First-principles data

* diffusion of the Ti vacancy along the Σ5 (210)[001] symmetric tilt grain boundary in rock-salt TiN: GGA-PBEsol (remark: not checked against measurements) energy barrier to migration along [001] 3.29 eV, energy barrier to migration along [12̄0] 3.16 eV, migration barrier along the easiest direction, referenced to bulk -0.86 eV, migration barrier in the easiest direction minus the bulk's, plus the segregation energy -1.16 eV
* cubic zirconium monocarbide (space group Fm3̄m), Mo interstitial migration: RPBE on r²SCAN geometries (remark: not checked against measurements) E_m (3D) 0.78 eV, dissolution energy of Mo at the rate-limiting saddle point (reference: bulk molybdenum) 8.99 eV
* baddeleyite (zirconium dioxide), Pd interstitial migration, path: the lowest for long-range travel within one plane, charge +2: r²SCAN (remark: not checked against measurements) migration energy 3.51 eV, volume of migration, defined as +∂E_m/∂p 15.7 Å3, slope of migration energy vs. tensile biaxial strain in the (001) plane 205 meV/%, strain coefficient of the migration energy under uniaxial tension along [100] -62 meV/%
* the Mo adatom on Mo/Si-terminated C11b MoSi2(110), ideal cut: GGA-PBEsol (remark: the same calculation in r2SCAN missed its lab check on pure metals' adatoms; its lowest form is Mo on Si's site plus Si adatom; this ideal face wouldn't be stable in equilibrium) migration energy barrier in the [1̄10] direction 1.80 eV, hopping barrier along [1̄10] measured from the deepest metastable state on the hop path 0.33 eV, migration energy E_m for motion across [1̄10] 1.72 eV, migration barrier across [1̄10] relative to the lowest metastable state on the path 0.24 eV
* tetragonal Ta₄N₅ (space group I4/m), In interstitial migration: optB86b-vdW on r²SCAN geometries (remark: not checked against measurements; a lower path may be missing) activation energy for migration in the [001] direction 4.29 eV, E_m (3D), upper bound 5.01 eV, dissolution energy of In at the rate-limiting saddle point (reference: bulk indium) 9.05 eV
* HfC (space group Fm-3m), Ga migration by the vacancy mechanism, on Hf's site, paired with a vacancy of Hf: RPBE on r²SCAN geometries (remark: not checked against measurements; a lower resting form isn't counted; a lower path may be missing; activation energies built on it missed their lab check) E_m (3D) 4.29 eV, peak energy of the highest impurity–vacancy exchange step, measured from the most strongly bound impurity–vacancy pair 2.10 eV
* empty Nb site on the Si-terminated C40 NbSi₂(101̄2) surface, unreconstructed surface, lowest-energy termination: GGA-PBEsol (remark: the same calculation in r2SCAN missed its lab check on pure metals' adatoms; a lower path may exist; may depend on the cell's size; may include the magnetism of the slab's underside; this ideal face wouldn't be stable in equilibrium) migration energy barrier in the [010] direction 3.68 eV, Arrhenius activation energy for diffusion (formation + migration) in direction [010], stoichiometric material at 300 °C 5.07 eV, migration energy E_m for motion across [010] 3.57 eV, Q_⊥ (E_f + E_m) for diffusion perpendicular to [010], stoichiometric crystal at 300 °C 4.96 eV
* diffusion of the interstitial F in bulk NiSi2: RPBE (remark: the same calculation in r2SCAN missed its lab check) E_m 0.91 eV
* hexagonal niobium diboride (space group P6/mmm), Ir interstitial migration: PBEsol on r²SCAN geometries (remark: not checked against measurements) migration barrier within the (001) plane 4.26 eV, E_m (3D), upper bound 4.50 eV, dissolution energy of Ir at the rate-limiting saddle point (reference: bulk iridium) 10.95 eV, true interstitial energy above the ground-state configuration on a host lattice site 4.10 eV, E_m for the direct interstitial mechanism, solute never residing on a host site 0.20 eV
* hexagonal ruthenium metal (space group P6₃/mmc), vacancy-assisted Ca migration, Ru-site substitutional–vacancy pair, vacancy also on the Ru site: RPBE on r²SCAN geometries (remark: not checked against measurements) E_m (3D) 2.13 eV, solute–vacancy binding enthalpy at 0 K (positive when the pair is bound) 0.84 eV
* Ir (space group Fm-3m), Ca migration by the vacancy mechanism, on Ir's site, paired with a vacancy of Ir: PBEsol on r²SCAN geometries (remark: not checked against measurements) E_m (3D) 2.62 eV, peak energy of the highest impurity–vacancy exchange step, measured from the most strongly bound impurity–vacancy pair 0.66 eV, solute–vacancy binding enthalpy at 0 K (positive when the pair is bound) 0.29 eV
* Ti3SiC2 (space group P63/mmc), Pd migration by the interstitial mechanism: RPBE on r²SCAN geometries (remark: not checked against measurements) migration barrier within the (001) plane 0.17 eV, dissolution energy of Pd at the rate-limiting saddle point (reference: bulk palladium) 0.65 eV
* TaN (space group P-62m), Be migration by the vacancy mechanism, on Ta's site, paired with a vacancy of Ta: optB86b-vdW on r²SCAN geometries (remark: not checked against measurements; activation energies built on it missed their lab check) activation energy for migration in the [001] direction 4.41 eV, E_m (3D), upper bound 4.67 eV, peak energy of the highest impurity–vacancy exchange step, measured from the most strongly bound impurity–vacancy pair 2.36 eV
* zinc-blende ZnS (space group F-43m), Si migration by the vacancy mechanism, path: the lowest for long-range travel, on Zn's site, paired with a vacancy of Zn, charge 0: GGA-PBEsol (remark: not checked against measurements) migration energy 1.98 eV, volume of migration, defined as +∂E_m/∂p -4.2 Å3, biaxial strain sensitivity of the activation energy for migration, (001) plane, tension positive, signed minimum over orientations -97 meV/%, strain derivative of the migration barrier for biaxial strain in the (001) plane (tensile positive), maximum over orientations 116 meV/%, minimum strain derivative of the migration barrier over orientations, uniaxial stress along [110] (tensile strain positive) -59 meV/%, max. dE_m/dε over orientations (uniaxial stress ∥ [110], tensile ε > 0) 64 meV/%
* hexagonal palladium silicide (space group P6̄2m), Ta interstitial migration: r²SCAN (remark: not checked against measurements) activation energy for migration in the [001] direction 2.38 eV, E_m (3D), upper bound 3.42 eV, dissolution energy of Ta at the rate-limiting saddle point (reference: bulk tantalum) 3.79 eV
* trigonal tungsten semicarbide (space group P3̄1m), vacancy-assisted Sn migration, W-site substitutional–vacancy pair, vacancy also on the W site: PBEsol on r²SCAN geometries (remark: not checked against measurements; activation energies built on it missed their lab check) migration barrier within the (001) plane 3.82 eV, E_m (3D), upper bound 4.03 eV, peak energy of the highest impurity–vacancy exchange step, measured from the most strongly bound impurity–vacancy pair 3.82 eV
* RuSi (space group Pm-3m), Ag migration by the vacancy mechanism, on Ru's site, paired with a vacancy of Ru: RPBE on r²SCAN geometries (remark: not checked against measurements; an upper bound; activation energies built on it missed their lab check) E_m (3D) 3.38 eV, peak energy of the highest impurity–vacancy exchange step, measured from the most strongly bound impurity–vacancy pair 1.55 eV
* hexagonal AlTi₂C (space group P6₃/mmc), vacancy-assisted K migration, Al-site substitutional–vacancy pair, vacancy also on the Al site: RPBE on r²SCAN geometries (remark: not checked against measurements; a structure wasn't relaxed in its final electronic state; activation energies built on it missed their lab check) migration barrier within the (001) plane 0.74 eV, peak energy of the highest impurity–vacancy exchange step, measured from the most strongly bound impurity–vacancy pair 0.22 eV
* 3C-silicon carbide, Ta interstitial migration, path: the lowest for long-range travel, charge +4: HSE (remark: not checked against measurements) migration energy 2.40 eV, volume of migration, defined as +∂E_m/∂p 1.3 Å3, biaxial strain sensitivity of the activation energy for migration, (001) plane, tension positive, signed minimum over orientations -112 meV/%, strain derivative of the migration barrier for biaxial strain in the (001) plane (tensile positive), maximum over orientations 39 meV/%, minimum strain derivative of the migration barrier over orientations, uniaxial stress along [110] (tensile strain positive) -75 meV/%, max. dE_m/dε over orientations (uniaxial stress ∥ [110], tensile ε > 0) 56 meV/%
* tetragonal TaTiN₂ (space group I4₁/amd), Sn interstitial migration, ordered phase of the alloy: RPBE on r²SCAN geometries (remark: not checked against measurements) activation energy for migration in the [100] direction 1.39 eV, E_m (3D) 1.58 eV, dissolution energy of Sn at the rate-limiting saddle point (reference: bulk tin) 13.77 eV, true interstitial energy above the ground-state configuration on a host lattice site 0.20 eV, E_m for the direct interstitial mechanism, solute never residing on a host site 1.98 eV
* trigonal Al₃Ni₂ (space group P3̄m1), vacancy-assisted Sn migration, starting from Sn_Ni + V_Ni, lowest-energy pair with Sn moved to the Al site: PBEsol on r²SCAN geometries (remark: not checked against measurements; an upper bound; activation energies built on it missed their lab check) migration barrier within the (001) plane 2.60 eV, E_m (3D), upper bound 2.86 eV, peak energy of the highest impurity–vacancy exchange step, measured from the most strongly bound impurity–vacancy pair 1.97 eV
* tetragonal Ta₄N₃ (space group I4/mmm), Al interstitial migration, vacancy-ordered B1 superstructure: PBEsol on r²SCAN geometries (remark: not checked against measurements) migration barrier within the (001) plane 3.26 eV, E_m (3D), upper bound 4.49 eV, dissolution energy of Al at the rate-limiting saddle point (reference: bulk aluminum) 9.03 eV
* NbAl3 (space group I4/mmm), W migration by the vacancy mechanism, starting from W on Al's site and a vacancy of Al, whose lowest pair has W moved to Nb's site: RPBE on r²SCAN geometries (remark: not checked against measurements; an upper bound; activation energies built on it missed their lab check) migration barrier within the (001) plane 1.22 eV, E_m (3D), upper bound 1.72 eV, peak energy of the highest impurity–vacancy exchange step, measured from the most strongly bound impurity–vacancy pair 1.17 eV
* hexagonal titanium diboride (space group P6/mmm), vacancy-assisted Zn migration, Ti-site substitutional–vacancy pair, vacancy also on the Ti site: RPBE on r²SCAN geometries (remark: not checked against measurements; an upper bound; activation energies built on it missed their lab check) migration barrier within the (001) plane 4.87 eV, E_m (3D), upper bound 8.31 eV, peak energy of the highest impurity–vacancy exchange step, measured from the most strongly bound impurity–vacancy pair 0.55 eV